[r²SCAN+U] Li2Ba3UO6 (lithium barium uranium oxide) (C2/m, No. 12): electronic DOS at the Fermi energy = 0.069 per eV per atom
[r²SCAN] MoRu6Al5 (Cmmm): volume = 13.5 Å³/atom
[r²SCAN+rVV10] YUS4 (yttrium uranium sulfide) (C2/m, No. 12): E_f = -1.86 eV per atom
[r²SCAN] La3Sc2Ge3 (lanthanum scandium germanide) (P6_3/mcm, No. 193): electronic DOS at the Fermi energy = 0.60 per eV per atom
[r²SCAN] YAgAuZn (F-43m): volume = 19.4 Å³/atom
[r²SCAN] AuSSe2Y4 (P2/m, No. 10): ε″ (interband, 0.5 eV) = 37, ε″ (interband, 0.75 eV) = 32, ε″ (interband, 1 eV) = 22, ε″ (interband, 1.25 eV) = 14, ε″ (interband, 1.5 eV) = 12, ε″ (interband, 2 eV) = 8.2
[r²SCAN+U] Cu2FeO4 (Imma): C11 = 288 GPa, C12 = 139 GPa, C13 = 147 GPa, C22 = 311 GPa, C23 = 131 GPa, C33 = 190 GPa
[r²SCAN] Ca2InSn2 (P4/mbm): ρλ along the worst axis = 26.1 ×10⁻¹⁶ Ω m²
[r²SCAN+U] Ag2FeNpO6 (silver iron neptunium oxide) (C2/m, No. 12): number of 4d electrons per silver atom in filled states = 9.8, mean energy of the filled silver 4d states measured from the valence band edge = -1.59 eV, number of 3d electrons per iron atom in filled states = 5.6, mean energy of the filled iron 3d states measured from the valence band edge = -6.15 eV, number of 6d electrons per neptunium atom in filled states = 1.8, mean energy of the filled neptunium 6d states measured from the valence band edge = -4.26 eV
[r²SCAN] Ga2MnS3Te (P1, No. 1): K/μ = 1.89, longitudinal sound velocity v_L = 4.16 km/s, transverse sound velocity = 2.32 km/s, v_m = 2.58 km/s, T_D = 265 K, κ_ph,min = 0.58 W/m·K
[r²SCAN+U+rVV10] Fe2InI8 (iron indium iodide) (Cm, No. 8): distance to the convex hull = 85 meV per atom, theoretical density = 4.81 g/cm3, spin-orbit-corrected formation energy per atom = -0.364 eV per atom
[r²SCAN] La2CuRuO6 (lanthanum copper ruthenium oxide) (C2/m, No. 12): shortest Ru–O distance = 1.98 angstrom, shortest Cu–O distance = 2.02 angstrom, shortest La–O distance = 2.33 angstrom
[r²SCAN] AlCu4GaScTi (P4/mmm, No. 123): magnitude of C_Q(Ti) = 6.56 MHz, Ti NQR frequency ν_NQR (highest line) = 1.41 MHz, principal component of the electric field gradient at the copper site = -0.55 ×10²¹ V/m², electric field gradient asymmetry η at the copper nucleus = 0.66, magnitude of C_Q(Cu) = 2.95 MHz, Cu NQR frequency ν_NQR (highest line) = 1.58 MHz
[r²SCAN] BaSr4Co2N4 (barium strontium cobalt nitride) (P4/ncc, No. 130): principal component of the electric field gradient at the nitrogen site = 1.91 ×10²¹ V/m², electric field gradient asymmetry η at the nitrogen nucleus = 0.88, magnitude of C_Q(N) = 0.946 MHz, N NQR frequency ν_NQR (highest line) = 0.918 MHz
[r²SCAN] Sm2RuGe2 (samarium ruthenium germanide) (C2/m, No. 12): mean Bader charge on samarium atoms = 1.41 e, mean Bader charge on ruthenium atoms = -0.91 e, mean Bader charge on germanium atoms = -0.95 e
[r²SCAN shifted to the HSE06 gap] ZrGe2O6 (C2/c): RI at 589 nm (along c) = 1.75, refractive index n_b at 589 nm = 1.78, refractive index at 589 nm normal to the bc plane = 1.82
[r²SCAN+rVV10] CsGdHgSe3 (cesium gadolinium mercury selenide) (Cmcm, No. 63): spacing between the uppermost valence band and the next one of like spin = 0.05 eV
[r²SCAN shifted to the HSE06 gap+SOC] BaTeCl6 (C2/m): n (λ = 589 nm, E at 34° to c) = 2.39, refractive index n_b at 589 nm = 2.43, refractive index at 589 nm for light polarized at 49° to a = 2.60
[r²SCAN] ScTiFeSi2 (C2/m): 3d-projected local density of states at the Fermi level per eV per scandium atom = 0.56, 3d-projected local density of states at the Fermi level per eV per titanium atom = 1.21, 3d-projected local density of states at the Fermi level per eV per iron atom = 1.03, 3p-projected local density of states at the Fermi level per eV per silicon atom = 0.13
[r²SCAN+rVV10] RbSrTmBr6 (rubidium strontium thulium bromide) (P-31c, No. 163) (remark: 4f levels left out): distance to the convex hull = 32 meV per atom, theoretical density = 3.96 g/cm3
[r²SCAN] Ac6NpO12 (actinium neptunium oxide) (R-3, No. 148): size of the spin moment per neptunium atom with spin-orbit interaction included = 0.96 μB, net μ_spin (SOC) = 0.94 μB per formula unit
[r²SCAN+U+rVV10] Fr3MnO4 (francium manganese oxide) (Imm2, No. 44): Weiss constant θ = -1.4 K
[HSE06] PtBr (platinum bromide) (R-3m, No. 166): computed band gap E_g = 1.06 eV
[r²SCAN] Ca3La3Pt4 (Amm2): C44 = 15.5 GPa, C55 = 21.6 GPa, C66 = 22.0 GPa